Computed values

a-InZnO (In:Zn = 2:1), O atom (bonded to 1 In and 3 Zn; 3.85 Å from the defect) at interstitial H (charge +1; as a hydroxyl; nearest metals Zn at 2.3 Å, In at 2.6 Å, In at 2.6 Å, Zn at 2.6 Å and In at 2.9 Å) by r²SCAN (remark: not checked against measurements; a learned potential made the glass; without the cell's charged background, about 0.2 eV higher per unit of positive charge; with the core hole its sign may differ) => initial-state O 1s binding-energy shift (relative to its element's mean in the defect-free film) -0.05 eV, initial-state O 1s binding-energy shift (relative to the same atom without the defect) -0.04 eV
a single Cu adatom on Cu(100) with a quarter monolayer of N by r2SCAN+rVV10 (remark: not checked against measurements; the added element's arrangement is assumed) => hopping diffusion barrier in the easiest direction 0.778 eV
aqueous conversion of [InCl3(OH)(H2O)2]⁻ (distorted octahedral, singlet) to [InCl3(OH)(H2O)]⁻ (trigonal bipyramidal, singlet), water gained or lost referenced to the liquid by ωB97M-V/SMD//B3LYP-D4 with no outer waters (remark: not checked against measurements) => standard Gibbs energy change at 25 °C -9.3 kJ/mol
bare Co(0001) surface, tricarbonyl(trimethylenemethane)ruthenium adsorbed on a full inhibitor layer of bis(dimethylamino)dimethylsilane (bound by SiMe2(NMe2)2 → SiC6H17N2* + ½ H2; 0.7 per nm²), at a gas pressure of 10 Pa, in a 1.47 nm² simulation cell by transition-state theory on optB88-vdW//r2SCAN+rVV10 (remark: not checked against measurements; with estimated vibrations) => log10 of the equilibrium fractional coverage by the intact molecule, ignoring reactions (250 °C) 0.0
the asymmetric 45.0° grain boundary (4 -4 1)/(-1 -14 10) (Σ99) in fcc Ir by RPBE (remark: not checked against measurements) => grain boundary energy 1.77 J/m²
gas-phase dissociative ionization e⁻ + Et2S → CH3CH2S⁺ (rearranged) + C2H5 + 2 e⁻, parent molecule: diethyl sulfide by PBE0-D3(BJ)//ωB97X-D3(BJ) (remark: not checked against measurements) => thermochemical threshold energy at 0 K 10.16 eV
a-GaZnO (Ga:Zn = 5:1), O atom (bonded to 3 Ga; 3.98 Å from the defect) at an O vacancy holding two H (charge +2; as one H on metal and a hydroxyl; the missing O was bonded to 2 Ga and 2 Zn; nearest metals Ga at 1.8 Å, Zn at 2.2 Å, Ga at 2.3 Å, Zn at 2.5 Å and Ga at 3.2 Å) by LAK on r2SCAN geometries (remark: such values missed their lab check; a learned potential made the glass) => quadrupole coupling C_Q of ¹⁷O 4.20 MHz
amorphous In-Ga-Zn oxide (In:Ga:Zn = 1:4:1), O atom (bonded to 1 In and 2 Ga; 2.93 Å from the defect) at interstitial H (charge -1; as a hydroxyl; nearest metals Ga at 2.4 Å, Ga at 2.4 Å, Ga at 2.5 Å, In at 2.7 Å and In at 2.9 Å) by HSE06 on r2SCAN geometries (remark: such values missed their lab check; a learned potential made the glass; metals trap two of the electrons, and in HSE06 such forms are almost never as stable as charge +1; includes a lasting rearrangement of the glass) => quadrupole coupling C_Q of ¹⁷O 5.01 MHz
decomposition of surface-bound COOH to surface-bound COH and oxygen adatom on W(110) by harmonic transition-state theory on rev-vdW-DF2 (remark: this method missed its lab check on barriers) => log10 of the forward rate constant in s⁻¹ (200 °C) 11.3, log10 of the forward rate constant in s⁻¹ (300 °C) 11.6, log10 of the forward rate constant in s⁻¹ (400 °C) 11.9, log10 of the backward rate constant in s⁻¹ (300 °C, per site at unit coverages) -3.6
gas-phase dissociation Mo(NCMe)2 → Mo(NCMe) + MeCN, NCMe: acetonitrile by ωB97M-V//ωB97X-D3(BJ) (remark: not checked against measurements) => bond dissociation energy at 0 K 0.47 eV
the gas-phase reaction H2O + Si(NH2)(OSiH3)3 → NH3 + Si(OH)(OSiH3)3, second reactant: a molecular model of an amino group on oxide; surface modeled: silicon oxynitride by r2SCAN-D4//ωB97X-D3(BJ) (remark: not checked against measurements) => reaction enthalpy at 298 K -45.5 kJ/mol
glassy InGaZnO4, Ga atom (neighbours O at 1.84, 1.84 and 1.94 Å; H at 1.54 Å; nearest metal Ga at 3.04 Å; 1.54 Å from the defect) at an O vacancy holding two H (charge 0; as two H on metals; the missing O was bonded to 2 In and 1 Ga; nearest metals In at 2.0 Å, Ga at 2.0 Å, In at 2.9 Å, Ga at 3.6 Å and Ga at 3.9 Å) by LAK on r2SCAN geometries (remark: such values missed their lab check; a learned potential made the glass; includes a lasting rearrangement of the glass) => quadrupole coupling C_Q of ⁷¹Ga -25.8 MHz, field-gradient asymmetry η 0.55
the gas-phase dissociation BH(NMe2)2 → B(NMe2)2 + H by PBE0-D3(BJ)//ωB97X-D3(BJ) (remark: not checked against measurements) => bond dissociation energy at 0 K 4.31 eV
bare Mo(110), reaction [C4H9O3P]H* + MoCl5 → [C4H9O3P]MoCl4* + HCl at a full inhibitor layer of butylphosphonic acid (bound by BuPO3H2 → PC4H10O3* + ½ H2; 5.9 per nm²), less one molecule per cell,, 1.54 nm² cell by optB88-vdW//r2SCAN+rVV10 (remark: not checked against measurements; the reference layer relaxed to a lower form) => reaction energy (from the separated reactants to the separated products) 0.21 eV
am-SiO2 with a surface OH concentration of 4.1 per nm², Cl atom (in Cl3Si; bonded to Si; one of 3 alike) of the adsorbed product of the step O-H* + Si(nPr)Cl3 → O-SiCl3* + C3H8, adsorbate coverage of 0.69 per nm² by PBEsol ΔSCF on r2SCAN+rVV10 geometries (remark: its lab check passed, but had no case like this; one small patch, and a learned potential made the glass; the surface is metastable, as it has a lower form; the product may have lower forms) => core-level Cl 2p3/2 binding energy (from the vacuum level of the adsorbate-free surface, calibrated to one measured line) 206.18 eV
gas-phase EI fragmentation pathway TaCl5(NH3) + e⁻ → TaCl4(NH3) + Cl⁺ + 2e⁻ by B2GP-PLYP-D3(BJ)//ωB97X-D3(BJ) (remark: not checked against measurements) => thermochemical threshold energy at 0 K 16.74 eV
SiH3SiH(ads) → SiH3(ads) + SiH(ads) on Si-terminated t-MoSi2(112) by harmonic transition-state theory on rev-vdW-DF2 (remark: this method missed its lab check on barriers; the surface itself rearranges) => log10 of the backward rate constant in s⁻¹ (300 °C, per site at unit coverages) 3.9
interstitially dissolved carbon at the asymmetric 70° boundary between (10 -6 -4 1) and (8 -6 -2 -9) facing planes in hcp ruthenium, site 39 of 94, sorted from most to least stable with an ML potential, 0.99 solute atoms nm⁻² by r²SCAN (remark: not checked against measurements) => segregation energy from its most stable site in bulk Ru (negative if bound) -0.85 eV
an isolated pair of neutral He and Os atoms, lowest electronic state found, classical scattering by the repulsive part of the potential, by centre-of-mass energy by scalar-relativistic MP2 (remark: not checked against measurements) => momentum-transfer cross section (at 100 eV) 1.67 Å², momentum-transfer cross section (at 300 eV) 0.900 Å², momentum-transfer cross section (at 1000 eV) 0.394 Å², momentum-transfer cross section (at 3000 eV) 0.158 Å²
zinc blende Ge0.5Si0.5, Hf_{Ge} by r²SCAN => Bader charge of the Hf atom (defect charge 0) 1.43 e
hydrolytic cleavage of Si(CH3)2(OH)-OSi(OH)3 (model cluster for low-k SiOCH) at its Si–O bond with the aid of H3PO4 in aqueous medium, with 3 extra explicit water molecules and 1 M etchant, via an associative route by LC-ωPBE-D3(BJ)/SMD//B3LYP-D4 (remark: this method missed its lab check) => Gibbs energy of the reactant complex relative to the separated reactants (25 °C) 15.2 kJ/mol, Gibbs energy of the intermediate relative to the separated reactants (adduct, 25 °C) 100.7 kJ/mol, Gibbs energy of the product complex relative to the separated reactants (25 °C) 26.2 kJ/mol
wurtzite-type ZnO, ε = +3% (biaxial), (0001) film, collective wurtzite-to-wurtzite inversion via the layered-hexagonal geometry by PBEsol (remark: the same calculation in r2SCAN+rVV10 missed its lab check; real films switch at far lower fields) => intrinsic coercive field from the path's steepest slope (forward) 15.5 MV/cm, intrinsic coercive field from the path's steepest slope (backward) 15.5 MV/cm
monoclinic Pb2P3O10 [Cm, monoclinic], r2SCAN-relaxed structure, c < a < b by r2SCAN with spin–orbit coupling => mean Fermi velocity 1.89 ×10⁵ m/s
gaseous SH(NMe2), name: (dimethylamido)hydridosulfur by B2GP-PLYP-D3(BJ)//ωB97X-D3(BJ) (remark: not checked against measurements) => vertical ionization energy 9.10 eV, adiabatic ionization energy 7.72 eV, adiabatic electron affinity (the anion is in loosely held pieces) 0.10 eV, anion vertical detachment energy (the anion is in loosely held pieces) 2.61 eV
gas-phase ion-pair dissociation e⁻ + ZrClBr2 → ZrClBr⁺ + Br⁻ + e⁻ by ωB97M-V//ωB97X-D3(BJ) (remark: not checked against measurements) => thermochemical threshold energy at 0 K 8.44 eV
CO* dissociation to C* and O* on NbSi2(10-12) terminated by Si by harmonic transition-state theory on rev-vdW-DF2 (remark: this method missed its lab check on barriers) => log10 of the forward rate constant in s⁻¹ (200 °C) 1.1, log10 of the forward rate constant in s⁻¹ (300 °C) 2.9, log10 of the forward rate constant in s⁻¹ (400 °C) 4.2, log10 of the reaction probability per collision from the gas (300 °C) -0.9
β-Ga2O3 [C2/m, monoclinic], Pd_{Ga}, lowest formation energy configuration for each q by HSE06 (remark: not checked against measurements) => change in formation energy at a hydrostatic volume change of -1.5% (charge +1, Fermi level at the valence band top) 21 meV, change in formation energy at a hydrostatic volume change of +1.5% (charge +1, Fermi level at the valence band top) -21 meV, change in formation energy at -2% biaxial strain in the (001) plane (charge +1, Fermi level at the valence band top) 28 meV, change in formation energy at +2% biaxial strain in the (001) plane (charge +1, Fermi level at the valence band top) 57 meV, change in formation energy at -1% strain under uniaxial stress along [100] (charge +1, Fermi level at the valence band top) -7 meV, change in formation energy at +1% strain under uniaxial stress along [100] (charge +1, Fermi level at the valence band top) 9 meV
clean InP(110) surface after uptake of 2.7 H atoms/nm², reaction 1/2 H2(g) → H(surface), 1.47 nm² slab cell by RPBE//r2SCAN+rVV10 (remark: r2SCAN+rVV10 missed its lab check on metals) => mean reaction energy (from zero up to this coverage) -0.03 eV, mean reaction energy (from 1.4 per nm² up to this coverage) 0.06 eV
N-for-O substitution in amorphous Ga-Zn oxide with 2 Ga to every 1 Zn, at the oxygen site bound to gallium at 1.82 and 1.84 Å and to zinc at 1.95 Å before defect formation by HISS (remark: a learned potential made the glass; not checked against measurements, and a related check on crystals missed; a single hole may be bound too weakly; one site in one model) => effective correlation energy U 0.84 eV
bare TiN(100), reaction Ru(dmbd)(CO)3 → Ru(dmbd)(CO)2* + CO* (Ru(dmbd)(CO)3 = tricarbonyl(2,3-dimethylbutadiene)ruthenium) at a full inhibitor layer of pyridine (bound by pyridine → C5H4N* + ½ H2; 4.5 per nm²), less one molecule per cell,, 1.78 nm² cell by r2SCAN+rVV10 => reacting Ru-C distance at the transition state 3.23 Å, reacting C-Ti distance at the transition state 4.68 Å
Ge4Se3S [P-1], Cl on Se's site, an ordered alloy, on the 2i site with 3 Ge neighbours at a mean 2.56 Å by HSE06 (remark: this method missed its lab check) => highest stable charge 1 e, lowest stable charge -1 e
amorphous WO3 surface bearing 4.1 OH groups per square nanometer, a model of the native oxide on W metal, bis(2,4-dimethylpentadienyl)ruthenium adsorbed, in-plane cell area 1.46 nm² by transition-state theory on optB88-vdW//r2SCAN+rVV10 (remark: not checked against measurements; one patch of a glass that a learned potential made) => Arrhenius activation energy of molecular desorption (250 °C) 1.20 eV, log10 of the rate constant of molecular desorption in s⁻¹ (150 °C) 3.5, log10 of the rate constant of molecular desorption in s⁻¹ (250 °C) 6.3, log10 of the rate constant of molecular desorption in s⁻¹ (350 °C) 8.1, log10 of the rate constant of molecular desorption in s⁻¹ (450 °C) 9.5